Simulation summary

Q: What does harmonic transition-state theory on r2SCAN+rVV10//rev-vdW-DF2 give for CH<sub>3</sub>CH(ads) → CH<sub>2</sub>CH(ads) + H(ads) on Si-terminated Mo<sub>5</sub>Si<sub>3</sub>(110) (remark: the same calculation in rev-vdW-DF2 missed its lab check on barriers)?
A: The log10 of the forward rate constant in s⁻¹ (200 °C) is 4.1, the log10 of the forward rate constant in s⁻¹ (300 °C) is 5.6, the log10 of the forward rate constant in s⁻¹ (400 °C) is 6.6 and the log10 of the backward rate constant in s⁻¹ (300 °C, per site at unit coverages) is 4.7.

Q: What does harmonic transition-state theory on optB88-vdW//rev-vdW-DF2 give for the reaction Ru(acac)3* → Ru(acac)2* + acac* on Ru(0001) precovered with 5.0 H per nm² (1.59 nm² cell, acac: acetylacetonate) (remark: the same calculation in rev-vdW-DF2 missed its lab check on clean surfaces' barriers; the search may have missed a lower arrangement of the layer; DFT didn't follow the whole path; may be too fast, as any rise to the separated fragments isn't counted)?
A: The log10 of the forward rate constant in s⁻¹ (200 °C) is 10.2, the log10 of the forward rate constant in s⁻¹ (300 °C) is 10.6 and the log10 of the forward rate constant in s⁻¹ (400 °C) is 10.8.